DFT results

compound & symmetry & case & theory & remark & result \\
\hline
MoOCl$_4$ adsorbate on a hydroxylated monoclinic HfO$_2$($\bar{1}$11) surface with terminal and bridging OH coverages of 2.3 and 2.3 per nm², respectively & - & coverage 0.76 × 10¹⁴ cm⁻², molecular state & ωB97M-V//r²SCAN+rVV10 & not checked against measurements; partly dissociated, with a bond stretched by over 18%; a bond of the surface opens & E$_{ad}$ (negative values indicate attraction to the surface) -2.72 eV \\
clean Mo(110) & - & reaction [C5H14NSi]* + Ru(EtCp)2 → EtCp* + [C5H14NSi]Ru(EtCp)* (Ru(EtCp)2 = bis(ethylcyclopentadienyl)ruthenium) at a full inhibitor layer of (dimethylamino)trimethylsilane (bound by SiMe3(NMe2) → SiC5H14N* + ½ H2; 2.0 per nm²), supercell area of 1.54 nm² & rev-vdW-DF2//r²SCAN+rVV10 & not checked against measurements; from a constrained structure, not a true saddle & saddle-point energy relative to the isolated reactants 3.85 eV; activation barrier relative to the adsorbed state 4.51 eV \\
the gas-phase dissociative electron attachment e⁻ + Si(iPr)Cl3 → SiCl3 + iPr⁻ & - & - & PBE0-D3(BJ)//ωB97X-D3(BJ) & not checked against measurements & thermodynamic threshold (T = 0 K) 3.94 eV \\
TiAl$_2$ & Cmmm & Ti self-interstitial (Ti$_{\mathrm{i}}$), with lattice parameters ordered a < b & RPBE + defect scattering theory & not checked against measurements & isotropic average of the dilute-limit defect resistivity per at.% 49.3 μΩ cm per at.% \\
gas-phase dissociative electron attachment e⁻ + GaMe2(NH3) → GaMe2⁻ + NH3 & - & - & ωB97M-V//ωB97X-D3(BJ) & not checked against measurements & thermodynamic threshold (T = 0 K) -0.45 eV \\
an isolated pair of neutral H and P atoms & - & lowest electronic state found, relative to the separate atoms & scalar-relativistic Hartree-Fock & not checked against measurements & potential energy of interaction with the atoms 0.6 Å apart 36.20 eV; potential energy of interaction with the atoms 0.7 Å apart 20.67 eV; potential energy of interaction with the atoms 0.8 Å apart 11.08 eV; potential energy of interaction with the atoms 0.9 Å apart 5.197 eV; potential energy of interaction with the atoms 1 Å apart 1.653 eV; potential energy of interaction with the atoms 1.1 Å apart -0.418 eV \\
the gas-phase dissociation IrOF2 → IrF2 + O & - & - & B2GP-PLYP-D3(BJ)//ωB97X-D3(BJ) & not checked against measurements; includes a large, rough spin-orbit shift & bond cleavage energy at 0 K 4.42 eV \\
amorphous Si$_3$N$_4$ film surface with NH$_2$ and NH site densities of 4.3 and 4.3 nm⁻², respectively & - & reaction N-H* + Mo(NtBu)2(NMe2)2 → N-Mo(NtBu)2(NMe2)* + HNMe2 (Mo(NtBu)2(NMe2)2 = bis(tert-butylimido)bis(dimethylamido)molybdenum) at a full inhibitor layer of acetylacetone (enol) (bound by Hacac + NH2* → C5H7O2* + NH3; 3.4 per nm²), less one molecule per cell,, supercell area 1.16 nm², p$_{gas}$ = 10 Pa & transition-state theory on HSE06-D3(BJ)//r²SCAN+rVV10 & not checked against measurements; from a constrained structure, not a true saddle; its edge-sharing tetrahedra may be unusually reactive; one patch of a glass that a learned potential made; the slab has a lower form; with estimated vibrations & log10 of the rate constant of the reverse reaction in s⁻¹ at 250 °C 9.0; base-10 logarithm of the reactive sticking coefficient, 250 °C -34.6 \\